Calculated properties

3rd TS for Ge-Si cleavage with OH⁻(aq) as the etching species and the Ge(SiH$_{3}$)(OH)$_{2}$-SiH$_{3}$ cluster standing in for SiGe, 1 further explicit water, etchant at 1 mol/L, associative path; at this point: H transfer by B3LYP-D4/C-PCM -> Ge-Si distance (bond to the leaving group) 4.077 Å, magnitude of the imaginary frequency 1193 cm-1
aqueous Sc(OH)2(H2O)-NHSc(OH)2(H2O), before any attack on the bond shown by the dash by B3LYP-D4/C-PCM -> Sc-N distance (bond to the leaving group) 2.185 Å
4H-SiC, oxygen–silicon complex (O$_\text{i}$–Si$_\text{C}$), 4H polytype, charge +1, spin 1/2, on the quasi-cubic site of C, about C1 symmetry, nucleus: Si with 4 C at 1.87 to 1.89 Å, 4.63 Å from the atom with the most spin by PBEsol on HSE06 geometries (remark: this charge is never the stable one; the isotropic part lacks core polarization) -> isotropic ²⁹Si hyperfine coupling a -51.2 MHz, axial ²⁹Si hyperfine coupling b (A∥ = a + 2b) -6.81 MHz
baddeleyite-type HfO$_{2}$, magnesium interstitial, +2 charge state, 1 × 10²⁰ defects per cm³, excluding scattering by free carriers, isotropic average by r²SCAN + T-matrix and Boltzmann transport (remark: this method missed its lab check on dopants that give free carriers; the defect's scattering is probably a little low; the host's anharmonic force constants fit less well than usual) -> lattice thermal conductivity at 300 K (with only the defect's force-constant change, as if it had no mass) 10.8 W/(m K)
fluorinated (111) facet of bixbyite-phase Y$_{2}$O$_{3}$ with 3.1 bridge-bonded F per nm², etch step *YF + *O + HF(g) + HF(g) → *YF-F + *O-H + HF(g) (HF splitting its H-F bond over YF and O, with a second HF as the proton's relay), at a site with one Y that starts bonded to O at 2.21, O at 2.27, O at 2.30, O at 2.32, O at 2.34 and F at 2.40 Å, 1.94 nm² cell by r²SCAN+rVV10 (remark: not checked against measurements; no saddle was found) -> activation barrier (from the start of the path) 0.00 eV, overall barrier (largest rise from any state to a later one, desorption included) 0.77 eV
O-site N near the a-HfO$_{2}$/a-InGaZn$_{4}$O$_{7}$ interface, distance to interface 2 = 2.9 Å, in a-InGaZn$_{4}$O$_{7}$, nearest neighbors 1 × Ga, 3 × Zn by HSE06 (remark: one site in one model; a metastable level; the glass itself may hold the carrier; this method missed its lab check) -> transition level above valence band of amorphous InGaZn4O7 (0/-1) 1.76 eV, transition level below conduction band of amorphous InGaZn4O7 (0/-1) 0.71 eV, transition level above valence band of amorphous HfO2 (0/-1) 1.79 eV, transition level below conduction band of amorphous HfO2 (0/-1) 3.76 eV
beta-Si$_{3}$N$_{4}$ in P6$_{3}$/m, no. 176, titanium–carbon complex (Ti$_\text{Si}$–C$_\text{Si}$), charge -1, spin 1/2, about Cs symmetry, nucleus: Si with 4 N at 1.73 to 1.74 Å, 4.74 Å from the atom with the most spin by PBEsol on HSE06 geometries (remark: the isotropic part lacks core polarization) -> isotropic ²⁹Si hyperfine coupling a -11.3 MHz, axial ²⁹Si hyperfine coupling b (A∥ = a + 2b) -0.62 MHz
one added water molecule, intact or split into two hydroxyls, in amorphous In-Ga oxide (In:Ga = 1:5), at a site beside a void where it rests at charge 0 as two hydroxyls, with O bonded to Ga at 1.92 Å, In at 2.15 Å, and O bonded to Ga at 1.95 Å, In at 2.18 Å by HISS (remark: a learned potential made the glass; not checked against measurements, and a related check on crystals missed; one site in one model; includes a lasting rearrangement of the glass) -> energy as two hydroxyls less that as the whole molecule -0.15 eV
Ti substituting for Al at the coincidence interface of NiAl(110) with two sheets of graphene, one solute atom per 1.04 nm², matched at 9:20 surface cells, rotated by 30°, graphene strained by 0.8% and -1.2% by r²SCAN+rVV10 (remark: not checked against measurements; an idealized interface, with no sites tried inside the graphene) -> free-surface segregation energy from a substitutional site in bulk NiAl (negative if bound) (solute on the NiAl fracture surface) -0.17 eV
Si–H oxidation in SiH(SiH$_{3}$)F–H (Si cluster model) by H$_{2}$O$_{2}$(aq), stepwise oxidative pathway, 1 M etchant, 3 added explicit waters by ωB97M-V/C-PCM//B3LYP-D4 (remark: this method missed its lab check) -> Gibbs energy barrier at 25 °C (largest rise from the reactants or any minimum reached first) 120.8 kJ/mol, log10 of the Eyring rate per bond in s⁻¹ (25 °C, 1 mol/L of etchant) -8.4
amorphous multicomponent oxide with In, Ga and Zn cations in a mole ratio of 1:4:1, O atom (bonded to 2 In and 1 Ga at 1.87 to 2.16 Å), undefected host, quenched structure no. 6 by r²SCAN with semicore states (remark: such values missed their lab check; a learned potential made the glass) -> quadrupole coupling C_Q of ¹⁷O 5.52 MHz
Mg substituting for Al at the Σ3 (112)[1$\bar{1}$0] symmetric tilt grain boundary in IrAl with the CsCl structure, Al substitutional site, 1.3 Å off the boundary plane, 1 solute/0.88 nm² by r²SCAN (remark: not checked against measurements) -> segregation energy from a substitutional site in bulk IrAl (negative if bound) 0.18 eV